Simulation summary

formula	symmetry	case	theory	result
BiAuH2F2	R3m	-	SevenNet-0+D3(BJ) (machine-learned potential)	lowest optical phonon frequency at Γ (imaginary shown as negative) 16.45 cm^-1
W2MoO9	Cmmm	-0.8% biaxial strain in the (001) plane	DFT-PBEsol	cell length a 7.348 angstrom; lattice parameter b 12.70 angstrom; length of lattice vector c 3.806 angstrom; ρ_calc 5.684 g/cc; mean nearest-neighbour distance 1.893 angstrom; shortest center-to-vertex distance in the Mo coordination polyhedron 1.885 angstrom
MoCrC2Te2	P2/m	-	PET-OMat-S (machine-learned potential)	lowest optical phonon frequency at Γ (imaginary shown as negative) -387.1 cm^-1
SnZnS2	P-6m2	-	DFT (LDA)	orientationally averaged effective hole mass (harmonic average) 1.039 m0